First-principles data

- CdZnSnSe$_4$ (I-4), +2% (001) biaxial strain: r2SCAN theoretical direct band gap 1.297 eV
- TiTa4 (R-3m): EAM (force field) (remark: without LO-TO splitting) highest phonon wavenumber at q = 0 (without LO–TO splitting) 227 1/cm
- Cs$_4$CuAu$_2$Ag (Pmm2): MACE-MPA-0 (machine-learned potential) V/N 43 Å³ per atom
- monoclinic WO3 (P21/c): PET-OMAD-S (machine-learned potential) (remark: doubtful: the cells may differ in a second way, such as a distortion that only some of them made, so their differences needn't come from the stated change; without LO-TO splitting) highest phonon wavenumber at q = 0 (without LO–TO splitting) 1050 1/cm
- V$_4$C$_2$AsSe (P-6m2): PET-MAD-S 1.6 (machine-learned potential) C$_{44}$ 126.0 GPa, Poisson's ratio (Voigt–Reuss–Hill average) 0.241, aggregate compressional wave velocity V$_P$ 7.103 km s⁻¹, transverse acoustic velocity v$_T$ in polycrystalline form 4.150 km s⁻¹, θ$_D$ from the mean sound velocity 598.7 K
- YPt$_2$Zn$_3$ (Imm2): PBEsol lowest zone-center optical phonon frequency (negative if imaginary) 52.79 1/cm, λ$_{ep}$ 0.435, electronic MFP λ$_e$ (T = 300 K) 6.188 nm
- V$_3$PtN (Pm-3m): GAM (remark: without LO-TO splitting) highest phonon wavenumber at q = 0 (without LO–TO splitting) 663 1/cm
- InAl4P2N3 (R3m): PBEsol bulk modulus B 120 GPa